Computed values

rev-vdW-DF2 gives the reaction Ru(Me-amd)2(CO)2* → Ru(CH3NC(CH3)NCH2)(Me-amd)(CO)2* + H* on Ru(0001) precovered with 4.4 C2H5 per nm² (1.59 nm² cell, Me-amd: N,N'-dimethylacetamidinate) (remark: this method missed its lab check on clean surfaces' barriers; the layer rearranges into a higher form than its reference, and a lower one may exist; the search may have missed a lower arrangement of the layer) an activation energy from the adsorbed reactant of 0.49 eV and an E_TS relative to the gas-phase reactant of -1.43 eV.
RPBE//rev-vdW-DF2 gives the reaction Ir(hfac)(CO)2* → Ir(CF3C(O)CC(CF3)O)(CO)2* + H* on Ir(211) precovered with 4.4 Al per nm² (1.82 nm² cell, hfac: hexafluoroacetylacetonate) (remark: it may split as it lands; the barrier may be too high, as the path starts above the reactants' lowest state) an activation energy from the adsorbed reactant of 2.26 eV.
rev-vdW-DF2 predicts that the reaction CH3OH* → CH2OH* + H* on Mo(321) precovered with 7.2 Cl per nm² (1.11 nm² cell) (remark: this method missed its lab check on clean surfaces' barriers) has an activation energy from the adsorbed reactant of 1.31 eV, a reverse activation energy relative to the separately adsorbed products of 1.25 eV, an E_TS relative to the gas-phase reactant of 0.34 eV and a transition-state energy relative to that on the clean surface, both referenced to the gas phase of 0.72 eV.
r2SCAN+rVV10//rev-vdW-DF2 gives the reaction (CH3)2NNH2* → N(CH3)2* + NH2* on Rh(111) precovered with 1.9 (MeCp) per nm² (1.57 nm² cell) (remark: the same calculation in rev-vdW-DF2 missed its lab check on clean surfaces' barriers; the slab's lower magnetic state isn't used) an activation energy from the adsorbed reactant of 0.40 eV.
RPBE//rev-vdW-DF2 predicts that the reaction Ni(iPr-dad)2* → Ni(iPr-dad)* + iPr-dad* on Al/Ni-terminated NiAl(110) precovered with 0.6 iPr-dad per nm² (1.64 nm² cell, iPr-dad: 1,4-diisopropyl-1,4-diazabutadiene) (remark: the path may rise further; only an estimate, as no saddle converged; the reactant is unbound in this method, so this means little) has an activation energy from the adsorbed reactant of 2.29 eV.